Computed values

HSE06 run on UTeBr [Pmmn] finished: theoretical least direct gap = 1.70 eV